Crystal, Space group, Case, Theory, Remark, Result
CH3F adsorbed on the Si-terminated NiSi2(111) surface, -, -, detailed balance with unit sticking on rev-vdW-DF2, this method missed its lab check on binding energies, log10(kd/s⁻¹) for desorption at 200 °C 12.4; log10(kd/s⁻¹) for desorption at 300 °C 12.5; log10(kd/s⁻¹) for desorption at 400 °C 12.6
"isolated NH3 molecule on defect-free, free-standing hexagonal bilayer SiO2", -, -, rev-vdW-DF2 on r2SCAN+rVV10 geometries, "r2SCAN+rVV10 missed its lab check on the few such cases measured; partly strain, at r2SCAN+rVV10's lattice constant", potential energy at the permeation saddle point relative to infinite gas–sheet separation 0.90 eV; activation barrier Ea for the physisorbed species to penetrate the sheet 1.03 eV; overall permeation barrier measured from the well inside the opening 0.93 eV
bare InP(110), -, "C atom (bonded to 2 H, C and S) of intact adsorbed EtSH, coverage 0.68 per nm²", PBEsol ΔSCF on r2SCAN+rVV10 geometries, "its lab check passed, but had no case like this", "C 1s binding energy (referenced to the vacuum level of the adsorbate-free surface, calibrated to one measured line) 290.70 eV"
N-for-Se substitution in a freestanding 2H-phase MoSe2 monolayer, -, -, r2SCAN+rVV10 with spin–orbit coupling, such values missed their lab check, (+/0) CTL above the VBM -0.23 eV; (+/0) CTL below the CBM 1.69 eV; (+1/0) charge transition level relative to the vacuum level -5.71 eV; (0/-) CTL above the VBM 0.69 eV; (0/-) CTL below the CBM 0.77 eV; (0/-1) charge transition level relative to the vacuum level -4.79 eV
V_O defect in the TiN(001)–a-HfO2–TiN(001) sandwich, -, "2.0 Å from the outermost electrode layer at interface 1, site with 2 Hf + 1 Ti nearest neighbours, areal density 8.6×10¹³ cm⁻²", LAK, one site in one model; not checked against measurements, E_f at the electrode's EF (O2 molecule reference) 5.99 eV; O scavenging energy with the electrode interior taking up this site's O interstitially (negative = energy gain) 7.90 eV; energy cost of moving oxygen from this site into an existing nitrogen vacancy in the electrode (negative when favourable) 1.48 eV; O transfer energy from this site to the nearer interface (negative = favourable) 1.75 eV
bare NiAl(110), -, "Cl atom (bonded to Al and 2 Ni of the surface) of reacted SiMeCl3 (split into CH3Cl2Si (on Ni) and Cl (on Al and Ni)), coverage 1.08 per nm²", PBEsol ΔSCF on r2SCAN+rVV10 geometries, not checked against measurements; other products may be lower, "core-level Cl 2p3/2 binding-energy shift (relative to Cl bonded to Si in gaseous SiMeCl3, after adding the adsorbate-free surface's work function) -2.48 eV"
D8m Mo5Si3, -, -, RPBE + Boltzmann transport, the same calculation in r2SCAN missed its lab check; the mean free path is too short for Boltzmann transport to be reliable, "ρa(373 K), phonon-limited 58.4 μΩ·cm; phonon-limited electrical resistivity along c at 373 K 69.8 μΩ·cm; average electrical resistivity over crystal directions at 373 K, phonon scattering only 61.8 μΩ·cm"
Si(110) surface with H termination, -, "reaction Ge2H6(g) + H* → GeH3* + GeH4(g) (exchange with a surface group; the molecule's Ge atom gives one of its own H atoms to the leaving group, and takes the surface's) at a surface Si atom, 1.25 nm² surface cell", transition-state theory on ωB97M-V//r2SCAN+rVV10 with a CCSD(T) cluster correction, not checked against measurements; a lower path may exist, "base-10 logarithm of the per-site rate (s⁻¹, per free site) of barrier crossing from the gas at 1 Torr and 400 °C -7.2; base-10 logarithm of the per-site rate (s⁻¹, per free site) of barrier crossing from the gas at 1 Torr and 600 °C -4.7; base-10 logarithm of the per-site rate (s⁻¹, per free site) of barrier crossing from the gas at 1 Torr and 800 °C -3.1; base-10 logarithm of the per-site rate (s⁻¹, per free site) of barrier crossing from the gas at 1 Torr and 1000 °C -2.0; log10(k/s⁻¹) from the adsorbed state at 400 °C 1.1; log10(k/s⁻¹) from the adsorbed state at 600 °C 3.9"
ligand-exchange channel of the gas-phase Al(CH3)2Cl + SiH3N(CH3)2 reaction leading to Al(N(CH3)2)(CH3)2 + SiH3Cl, -, -, PW6B95-D3(BJ)//ωB97X-D3(BJ), not checked against measurements, ΔH_rxn at 298 K 33.2 kJ/mol
vacuum-separated ZrO2 (111) slab containing 3 cation planes and constructed from the non-centrosymmetric orthorhombic structure (space group Pca2_1), -, "polar axis [001], no adsorbates", r2SCAN on r2SCAN+rVV10 geometries, not checked against measurements, parent bulk phase energy with the monoclinic (P21/c) bulk set to zero 50.0 meV per cation; vacuum level offset ΔE_vac (positive polar face minus negative polar face) -0.78 eV
gaseous AlCpCl2, -, "N2 bath gas at 100 Pa, reactant at 10 Pa", unimolecular rate theory on CCSD(T)//PBE0-D3(BJ), the same calculation in ωB97M-V missed its lab check on main-group rates, "log10(k_max / s⁻¹) for total one-step unimolecular decomposition at 100 °C, with k_max an upper bound -27.5; log10(k_max / s⁻¹) for total one-step unimolecular decomposition at 200 °C, with k_max an upper bound -17.6; log10(k_max / s⁻¹) for total one-step unimolecular decomposition at 300 °C, with k_max an upper bound -11.2; log10(k_max / s⁻¹) for total one-step unimolecular decomposition at 400 °C, with k_max an upper bound -6.7; conservative (lower-bound) decomposition temperature, total one-step unimolecular rate of 0.01 s⁻¹ 555 °C"
"first intermediate in the aqueous cleavage of the In-O bond of In(OH)2(H2O)-OZn(OH)(H2O)2 (a cluster model of an oxide of In, Ga, Zn or Sn, such as IGZO or ITO) by oxalic acid", -, "3 further explicit waters, etchant at 1 mol/L, a path on which the metal first binds the new group; at this point: with the bond whole and a new group other than water on the metal", B3LYP-D4/C-PCM, -, length of the In–O bond to the leaving group 2.154 Å
a-Si3N4 surface bearing 4.3 NH2 groups and 4.3 NH groups per nm², -, "reaction C5H7O2* + H2O → Hacac + OH* at a full inhibitor layer of acetylacetone (enol) (bound by Hacac + NH2* → C5H7O2* + NH3; 3.4 per nm²), 1.16 nm² slab cell, gas phase at 10 Pa", transition-state theory on optB88-vdW//r2SCAN+rVV10, r2SCAN+rVV10 missed its lab check on layers' densities and losses; its edge-sharing tetrahedra may be unusually reactive; one patch of a glass that a learned potential made; the slab has a lower form, "Ea for desorption of the gaseous product (Arrhenius, 250 °C) 0.70 eV; decadic logarithm of the rate constant for release of the gaseous product from the surface in s⁻¹ at 250 °C 11.0"
"H-transfer step from adsorbed CH3C(CH)(CH3)NH2 to the Ru(0001) surface, CH3C(CH)(CH3)NH2* → CH3C(C)(CH3)NH2* + H*", -, -, optB88-vdW//rev-vdW-DF2, the same calculation in rev-vdW-DF2 missed its lab check, barrier height from the adsorbed reactant to the transition state 0.27 eV
aqueous Si–O cleavage intermediate of Si(OH)2F-OSi(OH)3 (cluster model for SiO2) with NH2O⁻ as the attacking species, -, "3 further explicit waters, etchant at 1 mol/L, associative path; at this point: adduct", B3LYP-D4/C-PCM, -, length of the Si–O bond to the leaving group 1.667 Å
"amorphous mixed oxide of indium, gallium and zinc in the atomic proportions 1:1:4", -, "In atom (bonded to 5 O at 1.97 to 2.26 Å), non-defective cell, melt-quench realization 1", r2SCAN meta-GGA, "such values missed their lab check, which had only other elements; a learned potential made the glass", QCC C_Q for In-115 -262 MHz; η (EFG) 0.72
breaking of the B-O bond of [BF3-OH]⁻ with HF as the aqueous etchant, -, "reactants plus 3 explicit H2O, etchant conc. 1 M, direct non-adduct route", ωB97M-V/SMD//B3LYP-D4, this method missed its lab check, "gas-phase electronic contribution to ΔG‡ at 25 °C 67.0 kJ/mol; contribution of implicit solvation to the free energy of activation at 25 °C 12.5 kJ/mol; ZPE part of the Gibbs barrier (25 °C) -4.6 kJ/mol; ΔH‡_thermal (25 °C, excl. ZPE) 11.2 kJ/mol; contribution of the entropy of activation to ΔG‡ at 25 °C (−TΔS‡) 20.6 kJ/mol"
self-trapped-hole peroxide state (q = +2) in low-density amorphous InGaZnO4 (ρ = 5.53 g/cm³), -, "within a few Å of an O site at EV, initially d(O–Ga) = 1.83 Å and d(O–Zn) = 1.90, 1.91 Å, EF = EC, vs. pristine film", HISS, "a learned potential made the glass; not checked against measurements, and a related check on crystals missed; one site in one model", energy of formation for charge state +2 4.97 eV
"bare, unpassivated (-111) surface of the monoclinic polymorph of HfO2", -, "O atom (bonded to H and C, and to Hf of the surface) of intact adsorbed hexafluoroacetylacetone (enol), at a coverage of 0.76/nm²", PBEsol ΔSCF on r2SCAN+rVV10 geometries, "its lab check passed, but had no case like this; at best metastable, as a reacted form is lower", "O 1s binding energy (referenced to the vacuum level of the adsorbate-free surface, calibrated to one measured line) 539.10 eV; O 1s chemical shift referenced to the substrate's own O 1s line 3.45 eV"
amorphous In-Zn mixed oxide with a molar In-to-Zn ratio of 1:3, -, "O atom (neighbours In at 2.04 Å (which has 5 O), Zn at 2.04 Å (4 O), Zn at 2.05 Å (5 O), Zn at 2.43 Å (5 O), Zn at 2.45 Å (5 O)), quenched sample no. 2, free of defects, convolved with a 1 eV broadening function, energies calibrated on the observed peak of ZnO", LAK with a full core hole on r2SCAN geometries, such values missed their lab check; a learned potential made the glass, photon energy at which the O K-edge absorption cross section first reaches 0.25 Mb 530.97 eV; O K-edge XAS centroid (528–548 eV) 538.04 eV; E_peak of the O K-edge absorption (single peak) 534.8 eV
the reaction AlH(CH3)2* → AlH(CH3)* + CH3* on Al/Sc-terminated Al3Sc(111) precovered with 16.4 Al per nm², -, 1.16 nm² cell, rev-vdW-DF2, this method missed its lab check on clean surfaces' barriers; the surface itself rearranges; the layer rearranges into a lower form than its reference; an adsorbed state may be short-lived; counts from the reactant's rearranged layer, barrier height from the adsorbed reactant to the transition state 0.46 eV
"amorphous mixed oxide of indium, gallium and zinc in the atomic proportions 1:4:1", -, "Ga atom (bonded to 4 O at 1.80 to 1.94 Å), non-defective cell, melt-quench realization 2", LAK on r2SCAN geometries, "such values missed their lab check; a learned potential made the glass; the sign means little, as η is near 1", ⁷¹Ga C_Q 22.9 MHz
gas-phase reaction Al(CH3CH(CH2)CH3)2(hfac) → Al(CH3CH(CH2)CH3)(hfac) + CH3CH(CH2)CH3, -, hfac: hexafluoroacetylacetonate, a collision-limit estimate on PBE0-D3(BJ) with Lindemann falloff, not checked against measurements, log10 of the upper-bound first-order rate constant (s⁻¹) at 300 °C under 100 Pa of N2 0.7
AlN, F-43m, "twin lamella three spacings thick on (111), both faces together", r2SCAN meta-GGA, not checked against measurements, fault energy per unit area -168 mJ/m²; unrelaxed fault energy -161 mJ/m²